Within transition-state theory on r2SCAN+rVV10, the reaction O-H* + HfCpCl3 → O-HfCl3* + CpH (HfCpCl3 = trichloro(cyclopentadienyl)hafnium) at a full inhibitor layer of butanethiol (bound by BuSH + OH* → C4H9S* + H2O; 3.3 per nm²), less one molecule per cell, on a-HfO2 (6.7 OH/nm²) (surface cell area 1.19 nm², p = 10 Pa) (remark: not checked against measurements; one patch of a glass that a learned potential made; with estimated vibrations) is found to have a log10 of the net turnover frequency in s⁻¹ at 150 °C, neglecting competing reactions of -5.8, a log10 of the net turnover frequency in s⁻¹ at 250 °C, neglecting competing reactions of -2.5 and a log10 of the net turnover frequency in s⁻¹ at 350 °C, neglecting competing reactions of -2.0.
Within r2SCAN+rVV10, the reaction [C4H9S]* + Hf(NMe2)4 → NMe2* + [C4H9S]Hf(NMe2)3 (Hf(NMe2)4 = tetrakis(dimethylamido)hafnium) at a full inhibitor layer of butanethiol (bound by BuSH → C4H9S* + ½ H2; 5.9 per nm²), less one molecule per cell, on bare Cu(100) surface (simulation cell cross-section 1.01 nm²) (remark: not checked against measurements; a surface atom is drawn up, over an unknown barrier; an inhibitor lifts off the surface, over an unknown barrier; from a constrained structure, not a true saddle; the reference layer relaxed to a lower form) is found to have an apparent barrier (transition state vs. separated reactants) of 2.51 eV and an activation barrier from the adsorbed state of 3.18 eV.
Within transition-state theory on optB88-vdW//r2SCAN+rVV10, the reaction MoCl5 → MoCl4* + Cl* at a full inhibitor layer of phenylphosphonic acid (bound by PhPO3H2 → PC6H6O3* + ½ H2; 2.0 per nm²) on bare Mo(110) (1.54 nm² cell, gas at 10 Pa) (remark: not checked against measurements; each molecule is taken to wait as the bound ion; from a constrained structure, not a true saddle; other bonds change too; the inhibitors move aside, over an unknown barrier; with estimated vibrations) is found to have a log kb (base 10, backward reaction, s⁻¹) at 400 °C of -1.9.
Within transition-state theory on optB88-vdW//r2SCAN+rVV10, the reaction RuO4 → RuO3* + O* at a full inhibitor layer of (dimethylamino)dimethyl(octyl)silane (bound by SiMe2(nOct)(NMe2) → SiC12H28N* + ½ H2; 1.1 per nm²), less one molecule per cell, on pristine TiN(100) (surface cell area 1.78 nm², p = 10 Pa) (remark: not checked against measurements; from a constrained structure, not a true saddle; its electronic state is in doubt; no saddle was found; with estimated vibrations) is found to have a log10 of the reaction probability at 250 °C of 0.0.
The reaction Hf(MeCp)2Me2 → C14H19Hf* + H* (by C-H scission; Hf(MeCp)2Me2 = dimethylbis(methylcyclopentadienyl)hafnium) at a full inhibitor layer of aniline (bound by aniline → C6H6N* + ½ H2; 2.7 per nm²) on bare W(110) surface (surface cell area 1.48 nm², p = 10 Pa) was studied in transition-state theory on r2SCAN+rVV10 (remark: not checked against measurements; with estimated vibrations), where its kB T² d ln k/dT for the reaction from the adsorbed state at 250 °C equals 0.94 eV, its log10 of the prefactor of the reaction from the adsorbed state in s⁻¹ at 250 °C equals 11.3, its base-10 logarithm of the unimolecular rate constant from the adsorbed state in s⁻¹ at 250 °C equals 2.2, its log kb (base 10, backward reaction, s⁻¹) at 250 °C equals 4.9 and its log10 of the reaction probability at 250 °C equals -8.7.
The reaction Cl* + PH2(tBu) → H* + PH(tBu)Cl (PH2(tBu) = (tert-butyl)phosphine) on Cl-covered Si0.5Ge0.5(100)-(2×1) in which both atoms of every dimer carry one Cl each (simulation cell cross-section 1.22 nm²) was studied in rev-vdW-DF2//r2SCAN+rVV10 (remark: r2SCAN+rVV10 missed its lab check on barriers; a lower path may exist; a lower, reacted state exists; one random arrangement of the alloy), where its activation barrier from the adsorbed state equals 1.96 eV.
The reaction Ru(PhEt)(Et-chd) → Ru(PhEt)* + Et-chd (Ru(PhEt)(Et-chd) = (1-ethyl-1,4-cyclohexadiene)(ethylbenzene)ruthenium) on F/NH-terminated amorphous Si3N4 (4.3 F nm⁻², 4.3 NH nm⁻²) (surface cell area 1.16 nm², p = 10 Pa) was studied in transition-state theory on rev-vdW-DF2//r2SCAN+rVV10 (remark: this method missed its lab check on sticking probabilities; a higher saddle may lie on the way; a lower path may exist; an approximate top, which may be no true saddle; its edge-sharing tetrahedra may be unusually reactive; one patch of a glass that a learned potential made; the slab has a lower form), where its log kb (base 10, backward reaction, s⁻¹) at 250 °C equals 1.6 and its log10 of the reaction probability at 250 °C equals -16.8.
Within transition-state theory on ωB97M-V//r2SCAN+rVV10, the reaction [C2H3O2]* + RuCpEt(CO)2 → [C2H3O2]Ru(C5H5)Et(CO)* + CO (RuCpEt(CO)2 = dicarbonyl(cyclopentadienyl)(ethyl)ruthenium) at a full inhibitor layer of acetic acid (bound by AcOH + OH* → C2H3O2* + H2O; 3.4 per nm²) on a-SiO2 (4.1 OH/nm²) (surface cell area 1.45 nm², p = 10 Pa) (remark: not checked against measurements; an unconfirmed saddle; one patch of a glass that a learned potential made; the slab has a lower form; with estimated vibrations) is found to have a base-10 logarithm of the unimolecular rate constant from the adsorbed state in s⁻¹ at 250 °C of -10.3.